We ran LDA on the (11-20) surface of α-Ga2O3 [R-3c] (10.0 Å film) and found that its electron affinity (EA) is 5.85 eV. In the lab, Ga2O3 (C2/m) shows an electron affinity of 4 eV. We ran HISS+SOC on the (100) face of Cs$_2$CuAuBr$_6$ [I4/mmm] (thickness t = 15.1 Å) and found that its electron affinity (EA) is 4.95 eV. We ran r2SCAN on the (010) face of NaMn$_3$O$_6$ [C2/m] (thickness t = 12.6 Å) and found that its electron affinity (EA) is 4.12 eV. We ran LDA on the (101) face of ScCuOS [P4/nmm] (thickness t = 13.2 Å) and found that its electron affinity (EA) is 3.54 eV. We ran r2SCAN on a sheet of WMoTe4 [Cmm2] (1 layer) and found that its electron affinity (EA) is 3.77 eV. We ran SCAN on the (0001) face of hexagonal YH$_3$O$_3$ (thickness t = 8.7 Å) and found that its electron affinity (EA) is 1.18 eV. When a two-dimensional crystal of ZrTi$_2$Sn$_2$Se$_{10}$ [C2/m] (1L nanosheet) is calculated with r2SCAN, the electron affinity (EA) is 5.42 eV. When the (110) surface of Mg2CdN2 [I4/mmm] (4.4 Å film) is calculated with r2SCAN+rVV10, the electron affinity (EA) is 3.49 eV. When a sheet of In4Se3S [Pm] (2 layers) is calculated with HSE12 (remark: doubtful), the electron affinity (EA) is 4.15 eV. We ran HISS+SOC on the (010) face of Ag$_2$Se [Pnma] (thickness t = 4.8 Å) and found that its electron affinity (EA) is 3.24 eV. We ran HISS on the (010) face of In$_2$MnTeO$_8$ [Cmmm] (thickness t = 10.4 Å) and found that its electron affinity (EA) is 6.66 eV. When $\mathrm{V_{Se}}$ (q = 0) in a sheet of Mg$_2$SeI$_2$ (35-atom host supercell) is calculated with HSE06, the electron affinity (EA) is 3.15 eV. We ran r2SCAN+D3(BJ)-ATM on the (010) face of Ga$_2$Al$_3$AsSb$_4$ [Cm] (thickness t = 4.3 Å) and found that its electron affinity (EA) is 3.65 eV. We ran r2SCAN+D3(BJ) on a two-dimensional crystal of Po$_3$Bi$_2$ [R$\bar{3}$m] (thickness of 2 layers) and found that its electron affinity (EA) is 4.47 eV. When the (11$\bar{2}$0) face of MgCrF$_6$ [P312] (thickness t = 12.0 Å) is calculated with r2SCAN, the electron affinity (EA) is 8.71 eV. When the (0001) face of CdO [P6$_3$/mmc] (thickness t = 4.7 Å) is calculated with PBEsol, the electron affinity (EA) is 4.85 eV.